Simulation summary

When one N2 molecule on free-standing monolayer 1H-MoS2 with a vacancy of one Mo and three of its S neighbours (cut from the upper face) (physisorbed above the sheet, at its energy minimum) is calculated with r2SCAN+rVV10 (remark: the defect has reconstructed, with an atom moved to another site), the r(N-N) of the molecule is 1.099 Å, the largest shift in position of a sheet atom is 0.02 Å and the total spin moment M_s is 0.00 Bohr magnetons.